Computed values

DFT (LDA) run on MgNa2Se2 in No. 72, substitutional phosphorus impurity at the selenium site (P_{Se}), on 1 of 12 sublattice sites finished: total magnetization of the cell = 1 μ_B, maximum site-projected spin moment = 0.624 μ_B